- Al2 Mn1 V1 in F-43m: DFT (r2SCAN) CIE 1976 lightness 75, a* coordinate in CIELAB color space 4, b* 6, chroma (C*<sub>ab</sub>) 7
- Au8 Ge2 In3 in C2/m: DFT (r2SCAN) CIE 1976 lightness 88, a* coordinate in CIELAB color space 0.00, b* 2, chroma (C*<sub>ab</sub>) 2
- Co1 O6 Pd1 Rh2 in Cmmm: r²SCAN+U CIE 1976 lightness 61, a* coordinate in CIELAB color space -5, b* -7, chroma (C*<sub>ab</sub>) 9
- Y2ZrIr3 in P63/mmc: DFT (r2SCAN) CIE 1976 lightness 78, a* coordinate in CIELAB color space 1, b* 4, chroma (C*<sub>ab</sub>) 4